Calculated properties

## rhombohedral Li8SnO6 in R-3
the study of doping limits (r²SCAN, against HSE06's band edges) results
n-type Fermi-level limit below EC: 1.95 eV

## SrCaInN in Cmcm
r²SCAN results
atomic volume: 24.4 Å³ per atom

## triclinic Sr5Ti2N6 in P-1
r²SCAN results
crystallographic density Dx: 4.50 g cm⁻³
energy relative to competing phases: -15 meV/atom
cohesion energy: 4.92 eV atom⁻¹

## monoclinic LaSnSe3 in P21/c
r²SCAN+rVV10 results
Eb (hydrogenic acceptor): 20.8 meV
orbit radius of an acceptor-bound hole in the hydrogenic model: 15.3 angstrom
shallow-donor binding energy in the hydrogenic effective-mass approximation: 55.2 meV
donor Bohr radius: 5.8 angstrom
total (electronic + ionic) dielectric constant ε0 for screening of a point charge: 23.1

## rhombohedral LiPbI3 in R-3
r²SCAN results
atomic volume: 38.1 Å³ per atom

## ullmannite-type BiIrSe, (210) slab
r²SCAN results
remark: may be polar
specific surface energy: 1.14 J m-2

## monoclinic Hf2TaC2 in C2/c, Se interstitial (Se_i)
r²SCAN results
binding energy of a single interstitial Se atom: 0.19 eV
volume change on inserting one Se atom: 15.7 Å3
Δμ_tot of the cell upon incorporation of a single Se atom: 0.00 μ_B

## monoclinic Ba19In9N9 in C2/m
r²SCAN results
modulus of rigidity (G): 12 GPa
Young's modulus: 30 GPa

## cubic Zr6Cu7Zn16 in Fm-3m
r²SCAN results
crystallographic density Dx: 7.85 g cm⁻³
energy relative to competing phases: -7 meV/atom
cohesion energy: 3.21 eV atom⁻¹
DOS at the Fermi level: 0.43 per eV per atom

## monoclinic HfTi4N4 in C2/m, (31-2) slab
RPBE results
remark: on (31−2), nearest to Ti
RPBE activation energy for N2 dissociation from the gas phase: 0.02 eV

## W5FeB18 in P3m1
r²SCAN results
formation energy from the elements: -0.21 eV atom⁻¹

## Cd(NO3)(OH)·H2O in Pbca
HSE results
computed band gap: 5.21 eV

## monoclinic Y4BeBr5 in C2/m
r²SCAN results
Wulff-averaged surface energy: 0.23 J m-2
fractional area of the dominant set of symmetry-equivalent faces on the Wulff polyhedron: 52 %
flatness of the equilibrium crystal habit: 1.425
elongation of the equilibrium morphology: 3.04
Wulff shape sphericity Ψ: 0.69
formation energy ΔEf for a 5 nm crystallite: -1.417 eV atom⁻¹

## triclinic PbZn15Ta8N24 in P1
HSE results
atomic volume: 13.0 Å³ per atom

## tetragonal Y2NiBi4 in P-4m2
r²SCAN+rVV10 results
crystallographic density Dx: 9.54 g cm⁻³
energy relative to competing phases: 28 meV/atom
cohesion energy: 4.02 eV atom⁻¹
DOS at the Fermi level: 0.43 per eV per atom

## orthorhombic HfTa2B4 in Immm, (112) slab
r²SCAN results
work function: 4.26 eV